Simulation summary

B1WC run on orthorhombic cadmium calcium oxide (Cd3CaO4) (Cmmm) finished: calculated Eg^dir = 1.358 eV
HSE06 hybrid DFT run on HfZr2TiO8 (C222), -3% biaxial strain in the (010) plane finished: calculated Eg^dir = 4.979 eV